Calculated properties

We ran HSEsol on the (10-10) surface of IrNaS2 (P-3m1, #164) (film 15.7 angstroms in thickness) and found that its theoretical smallest direct gap is 1.162 eV.
When a substitutional H impurity at the O site in NbO (Pm-3m, #221) (1 in every 12 substituted) is calculated with EV93, the density of states within about 0.4 eV of the Fermi level is 0.376 states/eV per atom.
When CaGaRh2Si (P4/nmm, #129) is calculated with DFT-r2SCAN, the lattice constant a is 4.136 Å and the lattice constant c is 10.00 Å.
When Ge substituting for C in rhombohedral graphite (C) (R-3m) (1 in 50) is calculated with DFT-HSE06 (remark: doubtful: it includes the strain energy of another functional's geometry), the substitution energy is 5.6 eV.
We ran DFT-HSE06 on AgAu6CdMn (Cm, #8) and found that its volume is 18 Å³ per atom.
We ran HISS on the (100) surface of CrO4Sn (I-4m2, #119) (film 5.7 angstroms in thickness) and found that its theoretical band gap is 1.0 eV.
When ordered Cs0.25Li0.75TaS3 (Im-3, #204) is calculated with DFT-r2SCAN, the theoretical band gap is 0.4 eV.
When ordered SrPb2I5.5Br0.5 (Pm, #6) is calculated with vdW-DF2 (remark: doubtful: it includes the strain energy of another functional's geometry), the energy of mixing from SrPb2Br6 and SrPb2I6 in the R-3m structure is -6.388 meV/atom.
When a (001) thin film of Ba4PPt (~10 Å thick, indexed on the ordered crystal's axes, outermost Pt replaced by Au) is calculated with DFT-PBEsol, the theoretical band gap is 0.0 eV.
When IrNi3Cu2 (P-3m1) is calculated with DFT-r2SCAN (remark: doubtful), the magnetic moment is 0.5 μB per atom.
When a substitutional Mo impurity at the Ta site in C15 Cr2Ta (1 in every 8 substituted) is calculated with DFT-PBEsol, the substitution energy is 0.7 eV.
When a substitutional Sb impurity at the Nb site in C15 Cr2Nb (Fd-3m, #227) (1 in every 8 substituted) is calculated with MACE-MPA-0 (machine-learned potential), the substitution energy is 0.5 eV.